Simulation summary

MoCrNiIr in Pmmm, #47; r2SCAN; 4d orbital population per Mo atom (occupied states) 5.3; Mo 4d-band center vs. EF (occupied states) -3.17 eV; 3d orbital population per Cr atom (occupied states) 5.1; Cr 3d-band center vs. EF (occupied states) -2.20 eV; 3d orbital population per Ni atom (occupied states) 8.7; Ni 3d-band center vs. EF (occupied states) -2.36 eV
SrAuZn₂Si in Imm2, #44; r2SCAN; DOS at the Fermi level (SOC included) 0.32 per eV per atom
CsCmW2O8 in C2/c; r2SCAN; splitting between the top valence band and the next same-spin band 0.00 eV
NdGaGe₂O₇ in P2₁/c, #14; r2SCAN; electron effective mass 0.38 m0
La₆Bi₂Te₃Se in C2/m, #12; r²SCAN+rVV10; zz component of the Bi electric-field-gradient tensor in its principal axis system 3.29 ×10²¹ V/m²; η of the EFG at Bi 0.40; magnitude of CQ(Bi) 33.6 MHz; maximum bismuth nuclear quadrupole resonance (NQR) frequency 5.53 MHz; zz component of the Se electric-field-gradient tensor in its principal axis system -2.34 ×10²¹ V/m²; η of the EFG at Se 0.07
YNiGa in P-62m, #189; r2SCAN; maximum ρλ over the transport axes 16.9 ×10⁻¹⁶ Ω m²
RbCuPaTe₃ in Cmcm, #63; r²SCAN+rVV10 shifted to the HSE06 gap; theoretical optical absorption onset relative to Eg 0.23 eV; threshold energy for direct absorption of 10 per micrometer 3.08 eV; direct absorption coefficient at 589 nm 2.2 per μm; ideal solar cell efficiency η (thickness L = 0.5 μm, direct absorption) 17.1 %
MgIrGe in Pnma, #62; r2SCAN; enthalpy of formation -0.53 eV/atom
Rh₂PtCu in R3m, #160; r2SCAN; theoretical band gap Eg 0.00 eV
DyNi₄Cd in F-43m, #216; r2SCAN; ε2^inter(0.5 eV) 60; ε2^inter(0.75 eV) 71; ε2^inter(1 eV) 48; ε2^inter(1.25 eV) 40; ε2^inter(1.5 eV) 34; ε2^inter(2 eV) 18
La₂NiPtN in P4/mmm, #123; r2SCAN; CIELAB lightness 74; a* value -1; yellowness (b*) 6; chroma C* 6
TlBaSCl in R3m, #160; r²SCAN+rVV10; electron effective mass 0.43 m0
A15 V3Ge in Pm-3n; r2SCAN; enthalpy of formation -0.38 eV/atom [expt.: formation enthalpy = -141.2 kJ/mol (cubic, 298 K)]
Tl₂VBr₆ in C2/m, #12; r²SCAN+U+rVV10; V-projected spin moment magnitude from a calculation with spin-orbit coupling 1.11 μB; total spin magnetic moment with spin-orbit coupling 1.00 μB per formula unit
La₅Rh₃In₂ in I2₁3, #199; r2SCAN; volume-normalized absorption cross section of a small nanosphere in water (400–700 nm) 13 μm²/μm³; volume-normalized absorption cross section of a small nanosphere in water (700–1350 nm) 6.9 μm²/μm³
LaCu₂Sb₂O₄Se₂ in I4/mmm, #139; r²SCAN+rVV10; modulus of rigidity 37.7 GPa; modulus of elasticity 95.8 GPa; Poisson's ratio ν 0.27; ρ_calc 6.65 g cm⁻³; modulus of hydrostatic compression 66.6 GPa; universal elastic anisotropy index 0.82